Computed values

a free-standing (010) film of 6 cation layers cut from polar orthorhombic (Pca21) HfO2, polar axis c, with 1 × (3 O replaced by 2 N) on each face per 26 Å² cell
functional: r²SCAN+rVV10
remark: not checked against measurements; the bare film is only metastable
formation energy from the clean slab per 2 N substituted for 3 O (NH3 consumed, H2O released, negative if exothermic): 5.198 eV
Δ(E_vac − E_VBM) relative to the bare film (bulk VBM, mean of the two faces): -0.29 eV

unsupported (010) nanosheet comprising 6 cationic layers of orthorhombic Pca21-Hf0.5Zr0.5O2, c-axis polarization, alternating hafnium and zirconium planes, NH3 uptake of 2 per 27 Å² per side
functional: r²SCAN+rVV10
remark: not checked against measurements; the bare film is only metastable
integral adsorption energy per NH3, starting from the uncovered film (negative for exothermic uptake): -1.419 eV